Crystal  Symmetry  Theory  Remark  Result
Sr₂Bi₃Sb₃  P4mm  r²SCAN+rVV10  -  formation energy per atom -0.5 eV/atom
Ga₇Si₂P₇  Pmm2  G0W0@r²SCAN (with r²SCAN's spin-orbit coupling added)  -  smallest direct bandgap in single-shot GW (G₀W₀) with spin–orbit effects 2.06 eV; computed offset of the smallest direct gap above the band gap in G0W0 with SOC 0.04 eV
LiCu5Be(BF4)F12  P-1  r²SCAN+rVV10  the magnetic order is undecided  magnetic moment 0.0 Bohr magnetons per atom
Hf3ZnC2  P-3m1  PBE  -  magnetic moment 0.0 Bohr magnetons per atom
Ir₃Be₅Si  I4mm  r²SCAN  -  magnetic moment 0.0 Bohr magnetons per atom
ilmenite-type LN  -  r²SCAN  -  magnetic moment 0.0 Bohr magnetons per atom
LaTh₃C₈  C2  r²SCAN+rVV10  -  plasma frequency maximized over polarization directions 5.50 eV; range of the plasma energy ħω_p over all directions (highest minus lowest) 2.81 eV
YRhH₄  C2/m  r²SCAN  -  formation energy per atom -0.5 eV/atom
TiSnO4  I-4m2  r²SCAN+rVV10  -  formation energy per atom -2.6 eV/atom
NaBeF₃ (sodium trifluoroberyllate)  P2₁/c  r²SCAN, of the electrons alone, at long wavelengths  -  refractive index anisotropy (Δn) 0.010; n 1.333
K₂BaSnTe₄  I-42m  G0W0@r²SCAN (with r²SCAN's spin-orbit coupling added)  -  smallest direct bandgap in single-shot GW (G₀W₀) with spin–orbit effects 2.02 eV; computed offset of the smallest direct gap above the band gap in G0W0 with SOC 0.04 eV
Li₆AuZn  Pm-3  r²SCAN  -  V/N 16 Å³ per atom